DFT results

Si0.5Ge0.5(100)-(2×1) with one H per dimer atom, after adsorption of 2.4 HF per nm², cell area 1.23 nm² by r2SCAN+rVV10 (remark: a rebuilt layer, which a real surface needn't reach; one random arrangement of the alloy; this method missed its lab check on level shifts) → valence band maximum of the slab relative to vacuum -5.49 eV, conduction band minimum of the slab relative to vacuum -3.88 eV
gaseous PH(SiH3), name: hydrido(silyl)phosphorus by ωB97M-V//ωB97X-D3(BJ) → contribution of phosphorus 3p atomic orbitals to the molecular orbital holding the excess electron in the relaxed anion 89 %, contribution of hydrogen 1s atomic orbitals to the molecular orbital holding the excess electron in the relaxed anion 7 %, r.m.s. radius of the attached electron's orbital in the geometry-optimised anion 1.8 angstrom
sixth transition state in the aqueous cleavage of the Si-N bond of Si(NH2)2F-NHSiH3 (a cluster model of silicon nitride) by HF, 3 further explicit waters, etchant at 1 mol/L, associative path; at this point: Si-N breaks by B3LYP-D4/C-PCM → length of the Si–N bond to the leaving group 2.694 angstrom, magnitude of the imaginary wavenumber 87 cm^-1
unsupported 4-cation-layer HfO2 (010) slab cleaved from the antipolar Pbca phase, 10.0 x 5.2 x 5.0 Å reference cell for hkl, uncovered surfaces by HSE06 on r2SCAN+rVV10 geometries (remark: this method missed its lab check; it may have no barrier to the lower form; only metastable; the k-mesh can miss a band edge) → depth of the bulk valence band maximum below the average of the two surface vacuum levels 10.03 eV
H2S precursor or reactant on an unpassivated α-Al2O3(0001) surface, coverage 0.73 per nm², reacted: split into SH (on Al) and H (on O), 1 S-H bond opened by rev-vdW-DF2//r2SCAN+rVV10 (remark: not checked against measurements; other products may be lower) → energy of reactive adsorption from the gas phase, negative for exothermic adsorption -1.48 eV
Ir (Fm-3m, cubic), stretched along [100], otherwise unconstrained by DFT-PBEsol (remark: past the first instability in r2SCAN) → true tensile stress σ at ε = 27.5% 52.9 GPa, true tensile stress σ at ε = 30% 52.3 GPa, true tensile stress σ at ε = 32.5% 51.1 GPa
heavily doped GaAs (F-43m) with 3.12% substitution of Ga by Mg ([Mg] = 6.9×10²⁰ cm⁻³), regularly spaced neutral dopants, constrained to the pristine r2SCAN cell, no SO coupling by HSE06 on r2SCAN geometries (remark: this method missed its lab check) → theoretical band gap change of the undoped host at the same hole concentration in a jellium background -0.017 eV, shift of the absorption edge to higher energy in the dopant-free host with the same number of holes in jellium 0.424 eV, hole effective mass from the plasma frequency (undoped host in jellium, same p) 0.401 m_e, unscreened ħω_p (undoped host, same hole concentration in jellium) 1.54 eV
an isolated pair of neutral Xe and Hf atoms, lowest electronic state found, relative to the separate atoms by scalar-relativistic r2SCAN (remark: not checked against measurements; lacks spin-orbit coupling, which matters here) → pair interaction energy at an interatomic distance of 2 Å 7.821 eV, pair interaction energy at an interatomic distance of 2.2 Å 3.855 eV, pair interaction energy at an interatomic distance of 2.4 Å 1.931 eV, pair interaction energy at an interatomic distance of 2.6 Å 0.951 eV, pair interaction energy at an interatomic distance of 2.8 Å 0.477 eV, pair interaction energy at an interatomic distance of 3 Å 0.248 eV
amorphous In-Ga-Zn oxide (In:Ga:Zn = 2:1:2), mean spectrum of 8 random O atoms, defect-free, quenched sample 2, 1 eV broadening, energy scale calibrated to ZnO's measured peak by LAK with a full core hole on r2SCAN geometries (remark: such values missed their lab check; a learned potential made the glass) → rising-edge energy at 0.25 Mb in the O K-edge absorption spectrum 531.65 eV, absorption-weighted mean photon energy ⟨E⟩ at the O K edge from 528 to 548 eV 538.40 eV, location of the 1st of 2 maxima in the O K-edge absorption cross-section 533.9 eV, energy of the 2nd of 2 maxima in the oxygen K-edge X-ray absorption spectrum 537.0 eV
Cl interstitial in an amorphous Ga-Zn mixed oxide (Ga:Zn = 1:1 by moles of metal), at a site where it rests at charge -1 as a chloride ion, with Cl bonded to Zn at 2.34 Å, Ga at 2.58 Å, Zn at 2.79 Å, Fermi level at the conduction band minimum, against ½Cl2 by DD-PBE0 (remark: a learned potential made the glass; not checked against measurements; one site in one model) → energy required to form the defect in charge state -1 -1.64 eV
an intermediate of the gas-phase ligand exchange Al(CH3CH(CH3)O)(CH3)2 + AlH3 → AlH(CH3)2 + AlH2(CH3CH(CH3)O), singlet, with both the old and the new bonds by ωB97X-D3(BJ) → entropy change from the isolated reactants at 298 K and 1 bar -173.7 J/(mol K), interatomic distance of the additional Al···Al contact between the reactants 2.68 angstrom, Al–Al Mayer bond order (additional bond between the reactants) 0.19, net Hirshfeld charge on the first reactant moiety 0.08 e
amorphous multicomponent oxide with In, Ga and Zn cations in a mole ratio of 5:1:3, O atom (neighbours In at 2.11 Å (which has 5 O), In at 2.15 Å (6 O), In at 2.31 Å (6 O)), pristine, quenched model 1 by HSE06 ΔSCF on r2SCAN geometries (remark: not checked against measurements; a learned potential made the glass) → O 1s core-level binding energy shift relative to the O average in the defect-free film -0.58 eV
diamond-cubic Ge (Fd-3m, cubic), substitutional Mg atom (Mg_Ge), -2 charge state, lattice parameters fixed at experimental values by DFT (r2SCAN) (remark: such values missed their lab check; one k-point can split like atoms by about 0.3 eV) → initial-state ΔEB(Ge 2p) w.r.t. perfect crystal (avg. of 3 atoms at r = 2.5 Å from defect center, lower-valued of 2 site types at this r) -1.29 eV, initial-state chemical shift of the germanium 2p binding energy, referenced to the perfect lattice, for the atom with the higher value of 2 distinct kinds lying 2.5 Å from the centre of the defect -1.23 eV, initial-state chemical shift of the Ge 2p binding energy with respect to the defect-free host, averaged over 12 atoms located 4.0 Å from the center of the defect -0.48 eV
clean RuAl(110), surface Al atom (bonded to 6 Ru and 4 Al, and to Mg of the adsorbate; 0.1 Å below the adsorbate-free surface's top heavy atom) beside reacted MgCp2 (split into C5H5Mg (on Al and Ru) and C5H5 (on Ru)), surface coverage 1.00 nm⁻² by r2SCAN ΔSCF on r2SCAN+rVV10 geometries (remark: its lab check passed, but had no case like this; its calibration, in a metal, may not carry over; other products may be lower) → binding energy Eb of the aluminum 2p3/2 level with respect to the Fermi energy after calibration to one experimental line 71.67 eV
(Y, Ta)-codoped t-HfO2 (P42/nmc) with dopants on 6.25% and 6.25% of cation sites, respectively, in-plane cell vectors of the polar phase's (001) plane scaled by 0% biaxial strain, own orientation of lowest energy, one special quasi-random Hf28Y2Ta2O64 cell by DFT-PBEsol (remark: not checked against measurements; the tetragonal cell is distorted, and is tetragonal only on average) → short lattice constant of the pseudocubic cell 5.029 angstrom, middle pseudocubic lattice parameter 5.075 angstrom, long-axis lattice parameter of the pseudocubic cell 5.235 angstrom
Zr-doped polar orthorhombic (Pca2_1) HfO2 with Zr on 50% of cation sites, the dopants filling adjacent cation planes normal to the polar phase's c axis in turn, cell and ions relaxed to zero stress, Hf16Zr16O64 cell, single-domain state, 1 along the long axis, 3 along P measured from the fluorite phase by DFT (r2SCAN) (remark: not checked against measurements) → stiffness matrix element C44 92 GPa, stiffness matrix element C55 89 GPa, stiffness matrix element C66 130 GPa
fluorinated rutile GeO2(110), with 5.6 terminal F and 5.6 bridging F per nm², band of the skeletal bend at Ge bonded to two F and four O (mixed with the symmetric Ge-F stretch of F bonded to two Ge; 3 modes per cell), simulation cell of 1.1 nm² by rev-vdW-DF2 (remark: such values missed their lab check in r2SCAN+rVV10) → intensity-weighted band centre (harmonic) 515 cm^-1
gas-phase dissociative ionization e⁻ + SiMe3(OH) → SiMe2(OH) + CH3⁺ + 2 e⁻ by B2GP-PLYP-D3(BJ)//ωB97X-D3(BJ) (remark: not checked against measurements) → thermochemical onset at 0 K 13.65 eV
an O vacancy near the interface of amorphous SiO2 on amorphous InGaZnO4 (model 2), 6.6 Å into the amorphous InGaZnO4 from interface 1, total charge +1, reaction: H in the O vacancy → the vacancy + H on a nearby anion by HISS (remark: one path at one site in one model; the products have a lower arrangement; not checked against measurements) → reverse reaction barrier 1.34 eV, ΔE_rxn 0.33 eV
electron-induced ion-pair dissociation of gaseous ZnCl2(AsH3) into AsH3⁺ and ZnCl2⁻ by B2GP-PLYP-D3(BJ)//ωB97X-D3(BJ) (remark: not checked against measurements) → thermochemical onset at 0 K 8.92 eV
the gas-phase dissociation TeH(NHMe) → Te(NHMe) + H by B2GP-PLYP-D3(BJ)//ωB97X-D3(BJ) (remark: not checked against measurements) → BDE(0 K) 2.45 eV
amorphous InGaZnO4 with 6.9 OH/nm², reaction O-H* + O-SiH(NMe2)2* → (O)2SiH(NMe2)* + HNMe2 (later ligand exchange; following O-H* + SiH(NMe2)3 → O-SiH(NMe2)2* + HNMe2; the grafted Si is bonded to one O of the surface), surface supercell of 1.16 nm² by HSE06-D3(BJ)//r2SCAN+rVV10 (remark: r2SCAN+rVV10 missed its lab check on barriers; may be largely strain; one patch of a glass that a learned potential made) → forward activation energy 1.31 eV, reverse activation barrier measured from the adsorbed final state 0.72 eV, overall activation energy, largest rise from any state to a later one, with desorption included 1.31 eV
gas-phase protolysis RuCp2 + HI → RuCpI + CpH by ωB97M-V//ωB97X-D3(BJ) → Eckart tunneling correction factor for the highest transition state at 100 °C 1, Eckart tunneling correction factor for the highest transition state at 200 °C 1, Eckart tunneling correction factor for the highest transition state at 300 °C 1, Eckart tunneling correction factor for the highest transition state at 400 °C 1
clean Mo(110), reaction C6H13* + H2 → C6H14 + H* at a full inhibitor layer of hexanethiol (bound by HexSH → C6H13* + S* + ½ H2; 2.6 per nm²), supercell area of 1.54 nm² by optB88-vdW//r2SCAN+rVV10 (remark: r2SCAN+rVV10 missed its lab check on layers' densities and losses) → surface reaction barrier starting from the adsorbed state 0.32 eV, transition-state level, with the zero of energy at the separated reactants 0.20 eV, largest barrier from a minimum on the path itself 0.97 eV, ΔEr for forming the adsorbed products from the non-interacting reactants -0.86 eV, reaction energy from the separated reactants to the separated products -0.02 eV, energy required to desorb the gaseous product 0.84 eV
SiCl2CH3* → SiClCH3* + Cl* on the Si-terminated (10-11) surface of hexagonal MoSi2 by RPBE//rev-vdW-DF2 (remark: not checked against measurements) → ΔE_rxn (species adsorbed separately) -0.32 eV
NH2/NH-terminated β-Si3N4(0001) (6.0 NH2 nm⁻², 6.0 NH nm⁻²), band of the N-H stretch of hydrogen-bonded NH bonded to two Si (one mode per cell) at the reacting site after the step N-HfCl3* + NH3 → N-HfCl2(NH2)* + HCl (earlier: HfCl4 binds at N-H and loses Cl as HCl), simulation cell of 1.5 nm² by rev-vdW-DF2 (remark: the product may have lower forms) → mean internuclear distance r of the bonds taking part in the stretch 1.046 angstrom
α-quartz O2Si (P3221, trigonal), P-on-Si substitution next to the O vacancy (P_Si–V_O), spin magnetic moments of 1 and 0 μB in charge states 0 and -1, respectively, metastable in charge state -1 by DD-r2SCAN (remark: such values missed their lab check) → ΔE_rel at q = 0, initial geometry q = -1 1.45 eV, Huang–Rhys factor S for relaxation in charge state 0 from the geometry of charge state -1 39, ħΩ (charge 0, 0/-1 configuration coordinate) 31 meV, ΔE_rel at q = -1, initial geometry q = 0 1.57 eV, Huang–Rhys factor S for relaxation in charge state -1 from the geometry of charge state 0 38, ħΩ (charge -1, 0/-1 configuration coordinate) 35 meV
one extra Mo atom in organosilicate glass (SiCOH) with a 1:1 methyl:Si ratio, +2 charge state, Fermi level at the middle of the gap, averaged over supercells using the most stable site in each by DFT (r2SCAN) (remark: not checked against measurements; the glass is a bond-switching model) → solution energy with respect to elemental bulk Mo 6.01 eV, solution energy relative to a free molybdenum atom 0.40 eV
amorphous multicomponent oxide with In, Ga and Zn cations in a mole ratio of 1:1:2, Zn atom (bonded to 4 O; 2.29 Å from the defect) at interstitial H (charge +1; as a hydroxyl; nearest metals Zn at 2.3 Å, Ga at 2.4 Å, Ga at 2.7 Å, Zn at 2.9 Å and Zn at 3.1 Å) by DFT (r2SCAN) (remark: such values missed their lab check; a learned potential made the glass; includes a lasting rearrangement of the glass) → ⁶⁷Zn quadrupole coupling C_Q (eQV_zz/h) -17.5 MHz, asymmetry ηQ of the quadrupole coupling tensor 0.89
Si(100)-(2×1), with one Cl on each dimer atom, reaction Cl* + SiH3Me → H* + SiH2MeCl (SiH3Me = methylsilane), 1.18 nm² cell, gas at 10 Pa by transition-state theory on optB88-vdW//r2SCAN+rVV10 (remark: r2SCAN+rVV10 missed its lab check on sticking probabilities) → log10 of net reaction events per site per second at 150 °C, disregarding competing reactions -14.1, log10 of net reaction events per site per second at 250 °C, disregarding competing reactions -11.3, log10 of net reaction events per site per second at 350 °C, disregarding competing reactions -9.3, log10 of net reaction events per site per second at 450 °C, disregarding competing reactions -7.9
gaseous ZrCl(OMe)3⁺, doublet, cation of: chlorotrimethoxozirconium by ωB97X-D3(BJ) → maximum O–Zr–O valence angle 115 deg
fluorite-type Ga2Pt (Fm-3m, cubic) by r2SCAN + Boltzmann transport with electron-phonon scattering (remark: this method missed its lab check) → resistivity due to electron-phonon scattering at 295 K 10.7 uOhm cm, phonon-limited electron mean free path at 295 K, calculated as ρλ divided by the phonon-limited resistivity 7.59 nm